Calculations on NaUPd6 in P4/mmm with DFT (r2SCAN) yield an average Na Bader charge of 0.78 e, an average U Bader charge of 1.62 e and an average Pd Bader charge of -0.40 e.
With r²SCAN+rVV10, we obtain for K2RaSnTe4 in No. 121 a pressure coefficient of the band gap dE_g/dP of -69.4 meV/GPa, a calculated derivative of the band gap with respect to ln V of 1.41 eV, a calculated dE_g^dir/d ln V of 1.41 eV and a bulk modulus of 20.4 GPa.
With r²SCAN + SOC, we obtain for Zr3Co2In2 in No. 65 a magnetic anisotropy energy density of 0.25 MJ/m³ and an E_MAE of 0.10 meV per magnetic atom.
Calculations on Sc5Bi2Sb2 in No. 64 with DFT (r2SCAN) yield a magnitude of ms(Sc) with SOC of 0.37 μB and a total spin moment (SOC included) of 2.83 μB per formula unit.
With DFT (r2SCAN), we obtain for AgHf2(PO4)3 in R-3c an Ag 4d orbital occupancy per atom of 10, a normalized first moment of the occupied Ag 4d projected density of states about the VBM of -0.88 eV, a Hf 5d orbital occupancy per atom of 1.7, a normalized first moment of the occupied Hf 5d projected density of states about the VBM of -4.64 eV, a P 3p orbital occupancy per atom of 1.0 and a normalized first moment of the occupied P 3p projected density of states about the VBM of -5.73 eV.
Calculations on Fe2Al in No. 139 with DFT (r2SCAN) yield an average volume per atom of 12.4 Å³/atom.
With DFT (r2SCAN), we obtain for RbGd(SeO4)2 in No. 12 a formation enthalpy of -1.66 eV/atom.
Calculations on BaNiAuP in No. 129 with DFT (r2SCAN) yield an ε′(633 nm) of -1.5 and an imaginary part of the relative permittivity at 633 nm of 8.9.